DFT results

- C<sub>13</sub>H<sub>15</sub>N<sub>3</sub>O<sub>2</sub> [P-1, triclinic]: HSE calculated VBM–CBM gap 3.35 eV
- CsCd2InBr8 [P-1]: r2SCAN+rVV10 calculated VBM–CBM gap 2.91 eV
- KPuO(PO4) [C2/c]: r²SCAN calculated VBM–CBM gap 0.94 eV
- PbRh<sub>3</sub>O<sub>6</sub> [Cmmm, orthorhombic]: HSE calculated VBM–CBM gap 0.00 eV
- MgGaVO4 [Imma, orthorhombic]: GW (G0W0@r2SCAN) calculated VBM–CBM gap 2.34 eV
- K<sub>3</sub>TmY<sub>2</sub>S<sub>6</sub> [C2/m, monoclinic]: HSE (remark: 4f levels left out) calculated VBM–CBM gap 3.28 eV
- UNiSb<sub>2</sub> [P4/nmm, tetragonal]: HSE calculated VBM–CBM gap 0.00 eV
- YAm<sub>6</sub>O<sub>12</sub> [R-3, rhombohedral]: HSE calculated VBM–CBM gap 0.00 eV
- Li<sub>2</sub>SrMnCl<sub>8</sub> [P-1, triclinic]: HSE calculated VBM–CBM gap 1.73 eV
- CuMgP<sub>2</sub>O<sub>7</sub> [C2, monoclinic]: HSE calculated VBM–CBM gap 3.94 eV
- NaMn(SCN)3·3H2O [P-3]: r2SCAN+rVV10 calculated VBM–CBM gap 2.95 eV
- Mn<sub>2</sub>CrS<sub>6</sub> [C2/m, monoclinic]: r2SCAN+rVV10 calculated VBM–CBM gap 0.00 eV
- KBaYB<sub>6</sub>O<sub>12</sub> [R3, rhombohedral]: HSE calculated VBM–CBM gap 7.05 eV
- Na<sub>4</sub>AgPu<sub>3</sub>S<sub>8</sub> [R-3m, rhombohedral]: HSE calculated VBM–CBM gap 0.37 eV
- Sc<sub>3</sub>Zn<sub>8</sub>Al [R3m, rhombohedral]: r²SCAN calculated VBM–CBM gap 0.00 eV
- Er<sub>2</sub>O<sub>2</sub>(CN<sub>2</sub>) [P-3m1, trigonal]: GW (G0W0@r2SCAN) (remark: 4f levels left out) calculated VBM–CBM gap 6.02 eV